Computed values

## protolytic cleavage of a ligand from TiF$_{4}$ by CH$_{3}$C(O)OH yielding Ti(CH$_{3}$C(O)O)F$_{3}$ and HF in the gas phase
ωB97M-V//ωB97X-D3(BJ) results
remark: this method missed its lab check on activation energies; the saddle lies below the separated products
H(TS) − H(separated reactants) at 298 K on the singlet (S = 0) surface: 16.1 kJ/mol

## clean Re(0001) surface, adsorbed product of the step SiMe3(NMe2) → SiMe3* + NMe2*, θ = 0.95 nm⁻²
r2SCAN on r2SCAN+rVV10 geometries results
remark: the product may have lower forms
Φ (with adsorbate): 3.75 eV